Hf2Ti3N5 (001) (#71), 22.9 Å film; DFT-PBEsol; density of states within about 0.2 eV of the Fermi level: 0.456 states/eV per atom
AuCd (#187); DFT-PBE; density of states within about 0.2 eV of the Fermi level: 0.323 states/eV per atom; mean Fermi velocity: 11.40 10⁵ m/s
Si2CGe (#156); AM05; density of states within about 0.2 eV of the Fermi level: 0.260 states/eV per atom; mean Fermi velocity: 5.683 10⁵ m/s
monoclinic CoGe (100), 17.1 Å film; DFT-PBEsol; density of states within about 0.2 eV of the Fermi level: 0.677 states/eV per atom
VW2, (001)-oriented film, about 13 Å thick ({110} on the underlying cubic axes), with Cr for the outermost W; DFT (LDA); density of states within about 0.2 eV of the Fermi level: 0.877 states/eV per atom
ThCr2Si2-type LaCo2P2 (101) (#139), 7.1 Å film; DFT-PBE; density of states within about 0.2 eV of the Fermi level: 0.621 states/eV per atom; largest spin moment on one atom: 0.002 μB
NbSiC2 (10-10) (#186), 8.2 Å film; DFT (LDA); density of states within about 0.2 eV of the Fermi level: 0.277 states/eV per atom
ZrTi4N5 (001) (#87), 6.4 Å film; DFT-PBEsol (remark: doubtful); density of states within about 0.2 eV of the Fermi level: 0.440 states/eV per atom
CoMn (#166); DFT-PBEsol (remark: doubtful); density of states within about 0.2 eV of the Fermi level: 1.672 states/eV per atom; mean Fermi velocity: 3.185 10⁵ m/s
Ge (#206); DFT-r2SCAN; density of states within about 0.2 eV of the Fermi level: 0.154 states/eV per atom
hcp Ni (0001) (#194), 14.1 Å film; DFT-PBE; density of states within about 0.2 eV of the Fermi level: 1.963 states/eV per atom; spin polarisation near the Fermi level: -82.61 %; largest spin moment on one atom: 0.697 μB
WGeSi, (110)-oriented film, about 9 Å thick, with Pt for the outermost Ge; SCAN; density of states within about 0.2 eV of the Fermi level: 0.606 states/eV per atom
TaNi3 (Pmmn), (001) surface, 9.1 Å film; DFT-PBEsol; density of states within about 0.2 eV of the Fermi level: 0.628 states/eV per atom
Hf2Ti2CN3 (R-3m), (11-20) surface, 4.7 Å film; DFT-PBE; density of states within about 0.2 eV of the Fermi level: 0.541 states/eV per atom
CoPtGeSi (001) (#4), 11.0 Å film; DFT-PBEsol; density of states within about 0.2 eV of the Fermi level: 0.433 states/eV per atom
Li3Ga2 (R-3m), (0001) surface, 18.4 Å film; DFT (LDA); density of states within about 0.2 eV of the Fermi level: 0.346 states/eV per atom
ScTaGe4 (110) (#22), 6.7 Å film; DFT-PBE; density of states within about 0.2 eV of the Fermi level: 0.451 states/eV per atom
LuPd3 (Pm-3m), (111) surface, 6.9 Å film; DFT-PBEsol; density of states within about 0.2 eV of the Fermi level: 0.565 states/eV per atom
LaIn3 (111) (#221), 8.1 Å film; DFT-PBE; density of states within about 0.2 eV of the Fermi level: 0.905 states/eV per atom
Pd2Au3 (100) (#12), 8.1 Å film; DFT-PBEsol (remark: doubtful); density of states within about 0.2 eV of the Fermi level: 0.579 states/eV per atom
rhombohedral Sb; rSCAN (remark: doubtful); density of states within about 0.2 eV of the Fermi level: 0.069 states/eV per atom
LaRhSi3 (100) (#107), 12.7 Å film; DFT-PBEsol; density of states within about 0.2 eV of the Fermi level: 0.372 states/eV per atom
W3Ge2Si4 (100) (#12), 11.8 Å film; DFT-PBE; density of states within about 0.2 eV of the Fermi level: 0.395 states/eV per atom
NbWS2Se2 (Cm); DFT-r2SCAN; density of states within about 0.2 eV of the Fermi level: 0.449 states/eV per atom
MoGeSi (001) (#63), 9.3 Å film; DFT-r2SCAN; density of states within about 0.2 eV of the Fermi level: 0.506 states/eV per atom
Ti2Nb3CN4 (#71); DFT-PBEsol; density of states within about 0.2 eV of the Fermi level: 0.422 states/eV per atom
Li6AgZn (10-10) (#166), 3.9 Å film; DFT-r2SCAN; density of states within about 0.2 eV of the Fermi level: 0.426 states/eV per atom
Ta2NbC3 (Immm), (001) surface, 4.7 Å film; DFT (LDA); density of states within about 0.2 eV of the Fermi level: 0.682 states/eV per atom
WC-type VN; DFT (LDA) (remark: doubtful); density of states within about 0.2 eV of the Fermi level: 0.161 states/eV per atom
L10 NiCu (P4/mmm), (110) surface, 10.5 Å film; DFT-r2SCAN; density of states within about 0.2 eV of the Fermi level: 1.323 states/eV per atom
bcc Fe (001) (#229), 4.2 Å film; DFT-r2SCAN; density of states within about 0.2 eV of the Fermi level: 0.970 states/eV per atom; spin polarisation near the Fermi level: -63.04 %; largest spin moment on one atom: 3.209 μB
NaPd3 (100) (#139), 7.9 Å film; DFT-PBEsol (remark: doubtful); density of states within about 0.2 eV of the Fermi level: 0.893 states/eV per atom